First-principles data

amorphous Al60Ti40, begun with parallel moments by r2SCAN (remark: a learned potential made the glass) -> net magnetic moment 0.05 μB/atom